compound  system  theory  remark  interlayer spacing between cation layers 1 and 2 (numbered from the surface, averaged over both faces) [Å]  interlayer spacing between cation layers 2 and 3 (numbered from the surface, averaged over both faces) [Å]  interlayer spacing between cation layers 3 and 4 (numbered from the surface, averaged over both faces) [Å]  interlayer spacing between cation layers 4 and 5 (numbered from the surface, averaged over both faces) [Å]
a free-standing (112) film of 8 cation layers cut from tetragonal (P42/nmc) Hf0.5Zr0.5O2  indexed on a 3.6 × 3.6 × 5.2 Å cell, Hf and Zr in alternate planes, at -1.5% biaxial strain, bare  r2SCAN+rVV10  not checked against measurements  1.583  1.970  1.934  1.791